Computed values

DFT (r2SCAN) predicts that the (001) facet of monoclinic Ti4V2Ga2Ge4C3 [C2/c] has a work function of 4.9 eV.
DFT (r2SCAN) gives the (211) facet of cubic ZrZn3 [Pm-3m] a work function of 3.7 eV.
DFT (r2SCAN) gives the (331) surface of Sc2AgGa [Fm-3m] a work function of 3.6 eV.
DFT (r2SCAN) predicts that the (11-21) facet of hexagonal HoGa2 [P6/mmm] has a work function of 4.1 eV.
r2SCAN+rVV10 predicts that the (211) facet of cubic Sc3Ru4Bi [Im-3m] has a work function of 4.0 eV.
DFT (r2SCAN) predicts that the (001) surface of Ca3In2N3 [I4/mmm] has a work function of 5.0 eV.
DFT (LDA) predicts that the (010) facet of orthorhombic Zr4IrPt3Au4 [Amm2] has a work function of 4.7 eV.
DFT (r2SCAN) predicts that the (110) facet of orthorhombic ThRu2Si2 [Fddd] has a work function of 4.0 eV.
DFT (r2SCAN) gives the (001) facet of tetragonal Rh2AlPb [P4/mmm] a work function of 3.8 eV.
DFT (r2SCAN) predicts that the (010) facet of β-MoB has a work function of 4.6 eV.
DFT (r2SCAN) predicts that the (102) surface of FeAl [P4/mmm] has a work function of 4.4 eV.
DFT (r2SCAN) predicts that the (10-12) facet of hexagonal AlTi4N3 [P63/mmc] has a work function of 3.3 eV.
DFT (r2SCAN) gives the (001) facet of monoclinic Ir5Si4 [P2/m] a work function of 5.3 eV.
DFT (r2SCAN) predicts that the (130) surface of Ti3IrO [Cmcm] has a work function of 4.0 eV.
DFT (r2SCAN) gives the (112) facet of monoclinic W4BeB4 [C2/m] a work function of 4.8 eV.
DFT (r2SCAN) predicts that the (110) facet of tetragonal Mg2RhN2 [I4/mmm] has a work function of 4.0 eV.
DFT (r2SCAN) gives the (150) facet of tetragonal Hf12N13 [I4/m] a work function of 2.1 eV.
DFT (r2SCAN) gives the (10-16) facet of hexagonal Co4SiSb2 [P63/mmc] a work function of 4.7 eV.
DFT (r2SCAN) gives the (112) facet of tetragonal Sc5Hf2Ta3Os10 [I4/mmm] a work function of 3.6 eV.
DFT (r2SCAN) gives the (310) facet of cubic RbWO3 [Pm-3m] a work function of 3.0 eV.
DFT (r2SCAN) gives the (001) facet of tetragonal TaW2Pd [P42/mmc] a work function of 4.3 eV.
DFT (r2SCAN) predicts that the (112) facet of orthorhombic NbCoP [Pnma] has a work function of 4.4 eV.
r2SCAN+rVV10 gives the (10-12) facet of hexagonal SrCuSb [P63/mmc] a work function of 3.4 eV.
DFT (r2SCAN) predicts that the (115) surface of Ni3Al2Si3 [P4/nmm] (no spin) has a work function of 4.8 eV.